According to r²SCAN on HSE06 geometries, an Au_In center in ZB indium monophosphide (charge +1, spin 3/2, about Td symmetry, nucleus: In with 4 P at 2.56 to 2.57 Å, 8.33 Å from the atom with the most spin, mean of 12 alike) (remark: the ground state is unsure) has a net spin on the atom (in its Voronoi cell) of 0.003 electrons.

At the DD-PBE0 on HSE06 geometries level, the Y_Hf–N_O center in monoclinic hafnium(IV) oxide (charge +3, spin 1/2, on the O site with 3 Hf at a mean 2.08 Å, about C1 symmetry, nucleus: Hf with 7 O at 2.03 to 2.31 Å, 3.08 Å from the atom with the most spin) shows a net spin on the atom (in its Voronoi cell) of 0.009 electrons.

At the PBEsol on HSE06 geometries level, a Zr_Ga center in zinc-blende gallium monoarsenide (charge 0, spin 1/2, about D2 symmetry, nucleus: Zr with 4 As at 2.61 Å, part of the defect and with the most spin) shows a net spin on the atom (in its Voronoi cell) of 0.619 electrons.

According to r²SCAN on HSE06 geometries, the complex formed by a C vacancy and a vanadium-for-Si substitution in 4H-carborundum (4H polytype, charge -2, spin 1/2, on the hexagonal site of C and the quasi-cubic site of Si, about Cs symmetry, nucleus: C with 3 Si at 1.84 to 1.85 Å and 1 V at 2.12 Å, 2.12 Å from the atom with the most spin, mean of 2 alike) has a net spin on the atom (in its Voronoi cell) of 0.006 electrons.

At the r²SCAN on HSE06 geometries level, the V_O–W_Hf center in ordered Hf0.5Zr0.5O2 [Pc] (polar orthorhombic phase, Hf and Zr in alternate (001) planes, charge -1, spin 1/2, on the O site with 1 Hf and 2 Zr at a mean 2.11 Å, about C1 symmetry, nucleus: Hf with 7 O at 2.04 to 2.25 Å, 3.43 Å from the atom with the most spin) (remark: this charge is never the stable one; the ground state is unsure) shows a net spin on the atom (in its Voronoi cell) of 0.003 electrons.

According to r²SCAN on HSE06 geometries, an Au_Ti center in antiferrodistortive strontium titanium trioxide (charge -2, spin 1/2, about C1 symmetry, nucleus: Ti with 6 O at 1.82 to 2.07 Å, 3.9 Å from the atom with the most spin) (remark: this charge is never the stable one; some of the distortion may be the host's own) has a net spin on the atom (in its Voronoi cell) of 0.034 electrons.

According to r²SCAN on HSE06 geometries, the V_N–Cd_Ga center in alpha-gallium mononitride (charge +1, spin 1/2, about Cs symmetry, nucleus: Cd with 3 N at 2.17 to 2.18 Å, part of the defect and with the most spin) (remark: this charge is never the stable one) has a net spin on the atom (in its Voronoi cell) of 0.161 electrons.

At the r²SCAN on HSE06 geometries level, the Y_Zr–Ge_Zr center in monoclinic zirconium(IV) oxide [P21/c] (charge 0, spin 1/2, about C1 symmetry, nucleus: Y with 7 O at 2.16 to 2.59 Å, part of the defect, 4.55 Å from the atom with the most spin) (remark: a lower, rearranged state exists) shows a net spin on the atom (in its Voronoi cell) of 0.005 electrons.